First-principles data

Q: What does DFT (r2SCAN) give for the fluorine-vacancy pair (F_O–V_Hf) in hafnon (hafnium silicate) (charge -1, C1 symmetry, local vibrational mode: the highest of 3 found about its light atoms, mainly a stretch of Si-F, in a phonon gap) (remark: its lab check passed, but had no case like this)?
A: The harmonic wavenumber is 833 cm-1 and the harmonic wavenumber (³⁰Si in place of ²⁸Si at a Si 1.61 Å from the defect's F) is 823 cm-1.

Q: What does r2SCAN+rVV10 give for the reaction 1/2 H2(g) → H(surface) on 4H-SiC(000-1) slab whose top C atoms each carry one H, after adsorbing 4.1 H per nm² (periodic surface cell, 0.98 nm² in area) (remark: this method missed its lab check on metals; a rebuilt layer, which a real surface needn't reach; on the hexagonally stacked one of this polytype's two terraces)?
A: The mean reaction energy (from zero up to this coverage) is 0.34 eV and the mean reaction energy (from 2.0 per nm² up to this coverage) is 0.35 eV.